Calculated properties

## C-decorated (10-13)[1-210] symmetric tilt grain boundary in hcp Ru, interstitial, 4.5 solute atoms per nm²
r2SCAN results
shortest C-Ru distance: 2.07 Å
Bader charge of the C solute: -0.81 e
expansion normal to the boundary, relative to the clean one: 0.15 Å